DFT results

Within HSE06-D3(BJ)//r2SCAN+rVV10, the reaction O-[C3H9Si]* + MoCl5 → O-MoCl4* + [C3H9Si]Cl at a full inhibitor layer of (dimethylamino)trimethylsilane (bound by SiMe3(NMe2) + H* → SiC3H9* + C2H7N; 2.5 per nm²), less one molecule per cell, on α-cristobalite SiO2(101) surface with a single-silanol density of 4.9 nm⁻² (1.63 nm² of surface per supercell) (remark: not checked against measurements) is found to have a final-state energy with products adsorbed, relative to reactants at infinite separation of -0.14 eV and a net reaction energy with reactants and products at infinite separation of -0.38 eV.
Within rev-vdW-DF2//r2SCAN+rVV10, the reaction MoF5* + H2 → MoHF4* + HF on MoF6-reacted amorphous MoO3 (4.1 OH/nm², molybdenum native-oxide model), i.e. after O-H* + MoF6 → O-MoF5* + HF (1.46 nm² of surface per supercell) (remark: not checked against measurements; one patch of a glass that a learned potential made; the precursor's own reaction is doubtful) is found to have a net reaction energy with reactants and products at infinite separation of 1.22 eV.
Within RPBE//r2SCAN+rVV10, the reaction hexyne → C6H10* (in which the surface's O-H bond parts; hexyne = 3-hexyne) on disordered RuO2 layer on Ru(0001), with 3.8 OH per nm² (a model of ruthenium's native oxide) (1.57 nm² cell) (remark: not checked against measurements; its electronic state is in doubt; one patch of a glass that a learned potential made) is found to have a final-state energy with products adsorbed, relative to reactants at infinite separation of -1.85 eV.
Within HSE06-D3(BJ)//r2SCAN+rVV10, the reaction [C4H10O3P]* + Ru(tmm)(CO)3 → [C4H10O3P]Ru(tmm)(CO)2* + CO (Ru(tmm)(CO)3 = tricarbonyl(trimethylenemethane)ruthenium) at a full inhibitor layer of butylphosphonic acid (bound by BuPO3H2 + OH* → PC4H10O3* + H2O; 4.7 per nm²) on amorphous Ta2O5 with 4.7 OH per nm² (1.27 nm² cell) (remark: not checked against measurements; one patch of a glass that a learned potential made; the slab has a lower form) is found to have a final-state energy with products adsorbed, relative to reactants at infinite separation of 2.28 eV.
Within r2SCAN+rVV10, the reaction [C7H7N]H* + Hf(NMe2)4 → [C7H7N]Hf(NMe2)3* + HNMe2 (Hf(NMe2)4 = tetrakis(dimethylamido)hafnium) at a full inhibitor layer of p-toluidine (bound by toluidine + OH* → C7H8N* + H2O; 4.2 per nm²), less one molecule per cell, on amorphous HfO2 with 6.7 OH per nm² (1.19 nm² cell) (remark: not checked against measurements; one patch of a glass that a learned potential made; other bonds change too) is found to have a final-state energy with products adsorbed, relative to reactants at infinite separation of 0.66 eV and a net reaction energy with reactants and products at infinite separation of -0.15 eV.
The reaction Hf(NMe2)4 → Hf(NMe2)3* + NMe2* (Hf(NMe2)4 = tetrakis(dimethylamido)hafnium) at a full inhibitor layer of pentanenitrile (bound by BuCN → C5H8N* + ½ H2; 2.5 per nm²) on bare Ru(0001) (1.57 nm² cell) was studied in optB88-vdW//r2SCAN+rVV10 (remark: not checked against measurements; the inhibitors move aside, over an unknown barrier), where its final-state energy with products adsorbed, relative to reactants at infinite separation equals 0.25 eV.
Within HSE06-D3(BJ)//r2SCAN+rVV10, the reaction Ru(EtCp)* + H2 → RuH* + EtCpH on amorphous WO3 with 4.1 OH per nm² (a model of tungsten's native oxide), carrying the product of O-H* + Ru(EtCp)(NC4H4) → O-Ru(EtCp)* + pyrrole (1.46 nm² of surface per supercell) (remark: not checked against measurements; a structure isn't fully relaxed; one patch of a glass that a learned potential made; the reference surface relaxed to a lower form) is found to have a net reaction energy with reactants and products at infinite separation of 3.56 eV and a ΔE_des (gaseous product) of 3.32 eV.
Within r2SCAN+rVV10, the reaction hexyne → C6H9* + H* (by C-H scission, on the surface's metal atoms; hexyne = 3-hexyne) on bare cubic-phase TaN(100) with a distortion (1.54 nm² of surface per supercell) (remark: not checked against measurements; a structure isn't fully relaxed; the ideal slab's distortion is peculiar to this cell) is found to have a final-state energy with products adsorbed, relative to reactants at infinite separation of -3.01 eV.
The reaction MoO2Cl2 → MoOCl2* + O* on Si(100)-(2×1), with one NH2 and one H on each dimer, and every NH2 on the same side of the row (1.18 nm² cell) was studied in r2SCAN+rVV10 (remark: not checked against measurements; its electronic state is in doubt), where its reaction energy to the adsorbed products relative to the separated reactants (annealed surface) equals -2.43 eV.
Within rev-vdW-DF2//r2SCAN+rVV10, the reaction Mo(cht)(CO)3 → C10H7MoO3* + H* (by C-H scission, and then H2O leaves to the gas, taking the surface's OH with it; Mo(cht)(CO)3 = tricarbonyl(cycloheptatriene)molybdenum) on model of the native oxide film on cobalt, wurtzite CoO(0001) with bridging OH at a surface density of 5.7 nm⁻² (1.40 nm² of surface per supercell) (remark: not checked against measurements; this method nearly closes the oxide's gap) is found to have a final-state energy with products adsorbed, relative to reactants at infinite separation of -0.30 eV, a net reaction energy with reactants and products at infinite separation of 0.48 eV and a ΔE_des (gaseous product) of 0.79 eV.
The reaction C4H9S* → C4H9* + S* at a full inhibitor layer of butanethiol (bound by BuSH → C4H9S* + ½ H2; 6.5 per nm²) on clean NiAl(110) (0.92 nm² of surface per supercell) was studied in RPBE//r2SCAN+rVV10 (remark: r2SCAN+rVV10 missed its lab check on layers' densities and losses; the products may lie far above their lowest places), where its ΔE_rxn to the adsorbed products equals 0.82 eV.
The reaction Co(CO)3(NO) → Co(CO)3* + NO* on Co (0001), bare (0.84 nm² of surface per supercell) was studied in RPBE//r2SCAN+rVV10 (remark: not checked against measurements), where its reaction energy to the adsorbed products relative to the separated reactants (annealed surface) equals -0.99 eV.